PBEsol on HSE06 geometries predicts that a Zr_i center in monoclinic ZrO2 [P2_1/c] (charge -1, spin 1/2, about C1 symmetry, nucleus: Zr with 7 O at 2.04 to 2.29 Å, 3.37 Å from the atom with the most spin) (remark: hardly checked against measurements for such a metal; much of the isotropic part may be the PAW potential's error; the isotropic part is numerically unsure by about 3 MHz; the orbital term is left out, and may be large; the isotropic part lacks core polarization) has a ⁹¹Zr isotropic hyperfine coupling constant of -13.4 MHz.